Calculated properties

H$_{2}$S adsorbate on a distorted, bare cubic TaN(100) slab (coverage 0.65 per nm², intact) was studied in vdW-DF2 (remark: the thin slab distorts; the surface is metastable, as it has a lower form; at best metastable, as a reacted form is lower in r2SCAN+rVV10), where its shortest adsorbate–surface S–Ta distance equals 2.75 Å.